Simulation summary

We ran rev-vdW-DF2 on tetragonal AgMg2Ru (P4/mmm, no. 123) (remark: doubtful: it includes the strain energy of another functional's geometry) and found that its energy of formation is -0.1 eV/atom.

When monoclinic AgAuTi2 (P2/m, no. 10) (SL with (m, n) = (2, 2)) is calculated with DFT-LDA (remark: doubtful: the result may owe much to the strain of another method's geometry), the largest spin moment on one atom is 0.565 μB.

When Ag2BiSb (Pmma) (1 + 1 superlattice) is calculated with rSCAN (remark: doubtful: it includes the strain energy of another functional's geometry), the energy of formation is 0.1 eV/atom.

When orthorhombic NiRhTa2 (Pmm2, no. 25) (SL with (m, n) = (1, 1)) is calculated with MACE-MPA-0 (machine-learned potential), the volume is 15 Å³/atom.